IrCs2Br4Cl2 (#139) was studied in r2SCAN+rVV10, where its root-mean-square displacement of chlorine along the c axis at 298 K equals 0.147 Å and its rms displacement of Cl perpendicular to c at 298 K equals 0.179 Å.

Al2Se3O9 (#176) was studied in r²SCAN, where its root-mean-square displacement of aluminum along the c axis at 298 K equals 0.068 Å, its rms displacement of Al perpendicular to c at 298 K equals 0.096 Å, its root-mean-square displacement of selenium along the c axis at 298 K equals 0.073 Å, its rms displacement of Se perpendicular to c at 298 K equals 0.086 Å, its root-mean-square displacement of oxygen along the c axis at 298 K equals 0.090 Å and its rms displacement of O perpendicular to c at 298 K equals 0.109 Å.

Zr2ON2 (#139) was studied in r²SCAN, where its root-mean-square displacement of zirconium along the c axis at 298 K equals 0.072 Å, its rms displacement of Zr perpendicular to c at 298 K equals 0.065 Å, its root-mean-square displacement of oxygen along the c axis at 298 K equals 0.078 Å, its rms displacement of O perpendicular to c at 298 K equals 0.146 Å, its root-mean-square displacement of nitrogen along the c axis at 298 K equals 0.100 Å and its rms displacement of N perpendicular to c at 298 K equals 0.069 Å.

Zr2S (#58) was studied in r²SCAN, where its √⟨u_a²⟩ of Zr at 298 K equals 0.065 Å, its rms displacement u_rms of Zr along [010] at T = 298 K equals 0.066 Å, its root-mean-square displacement of zirconium along the c axis at 298 K equals 0.065 Å, its √⟨u_a²⟩ of S at 298 K equals 0.070 Å, its rms displacement u_rms of S along [010] at T = 298 K equals 0.074 Å and its root-mean-square displacement of sulfur along the c axis at 298 K equals 0.068 Å.

FeDy6Te2 (#189) was studied in r2SCAN+rVV10, where its root-mean-square displacement of dysprosium along the c axis at 298 K equals 0.097 Å, its rms displacement of Dy perpendicular to c at 298 K equals 0.090 Å, its root-mean-square displacement of iron along the c axis at 298 K equals 0.083 Å, its rms displacement of Fe perpendicular to c at 298 K equals 0.127 Å, its root-mean-square displacement of tellurium along the c axis at 298 K equals 0.087 Å and its rms displacement of Te perpendicular to c at 298 K equals 0.087 Å.

Within r²SCAN, In2La2BaO7 (#136) is found to have a root-mean-square displacement of barium along the c axis at 298 K of 0.089 Å, an rms displacement of Ba perpendicular to c at 298 K of 0.100 Å, a root-mean-square displacement of lanthanum along the c axis at 298 K of 0.067 Å, an rms displacement of La perpendicular to c at 298 K of 0.075 Å, a root-mean-square displacement of indium along the c axis at 298 K of 0.073 Å and an rms displacement of In perpendicular to c at 298 K of 0.060 Å.

Mn5CrO12 (C2/m) was studied in r2SCAN+U+rVV10, where its √⟨u_a²⟩ of Mn at 298 K equals 0.056 Å, its rms displacement u_rms of Mn along [010] at T = 298 K equals 0.055 Å, its root-mean-square displacement of manganese along the c axis at 298 K equals 0.087 Å, its √⟨u_a²⟩ of Cr at 298 K equals 0.061 Å, its rms displacement u_rms of Cr along [010] at T = 298 K equals 0.058 Å and its root-mean-square displacement of chromium along the c axis at 298 K equals 0.104 Å.

V3Sr5O12Cl (#176) was studied in r²SCAN, where its root-mean-square displacement of chlorine along the c axis at 298 K equals 0.144 Å and its rms displacement of Cl perpendicular to c at 298 K equals 0.118 Å.